{"formula": "tetragonal CaY2As2", "sg": "P4/mbm", "case": "(100) surface plane, t_film = 11.6 Å", "xc": "HISS", "remark": "doubtful: it includes the strain energy of another functional's geometry", "surface energy [J/m2]": 1.4}
{"formula": "tetragonal ordered ZnSn0.5Ge0.5As2", "sg": "I-4", "xc": "DFT-PBEsol", "shear modulus (Hill average) [GPa]": 35.35, "Young's modulus (Hill average) [GPa]": 89.61, "elastic constant C11 [GPa]": 95.61, "elastic constant C12 [GPa]": 48.30, "elastic constant C13 [GPa]": 48.34, "elastic constant C33 [GPa]": 96.54}
{"formula": "orthorhombic TaVO5", "sg": "Pnma", "case": "ruthenium atom occupying a tantalum lattice site, site fraction 1/4", "xc": "DFT-r2SCAN", "substitution energy [eV]": 7.9}
{"formula": "CrB-type strontium monogermanide", "case": "(001) surface plane, t_film = 10.3 Å", "xc": "DFT (LDA)", "computed band gap [eV]": 0.0}
{"formula": "Sn3Si6C", "sg": "Imm2", "case": "(010) surface, 3.9 Å film", "xc": "DFT-HSE06", "computed band gap [eV]": 0.2}
{"formula": "trigonal Zr3NbAl2C2", "sg": "P3m1", "case": "(11-20) surface plane, t_film = 6.5 Å", "xc": "PET-OMAD-S (machine-learned potential)", "surface energy [J/m2]": 2.1}
{"formula": "rhombohedral Ta2Nb5Co6", "sg": "R-3m", "xc": "DFT-r2SCAN", "density of states within about 0.4 eV of the Fermi level [states/eV per atom]": 1.012}
{"formula": "monoclinic HfZrTaS6", "sg": "Cm", "case": "two-dimensional (2D) nanosheet, layer count 1", "xc": "DFT (LDA)", "work function [eV]": 5.5}
{"formula": "tetragonal CrRuIr6", "sg": "P4/mmm", "xc": "PBEsol+DMFT", "largest lasting moment of a d shell in the paramagnet [μB]": 1.062, "largest instantaneous moment of a d shell [μB]": 2.314}
{"formula": "tetragonal ordered Mg0.875Zn0.125O", "sg": "P4/mmm", "xc": "DFT-HSE06", "computed widest gap near the Fermi level [eV]": 4.827, "computed gap between filled and empty levels [eV]": 4.827}
{"formula": "tetragonal KAuH3", "sg": "I4/mmm", "case": "zinc atom occupying a gold lattice site (4-fold site), site fraction 1/8", "xc": "DFT (LDA)", "remark": "doubtful", "net spin moment of the cell [μB]": 0.028, "largest spin moment on one atom [μB]": 0.005}
{"formula": "monoclinic ordered Cd0.5Zn0.5S0.5Se0.5", "sg": "Pm", "case": "(010) surface plane, t_film = 14.1 Å", "xc": "DFT-r2SCAN", "ionization potential [eV]": 6.0}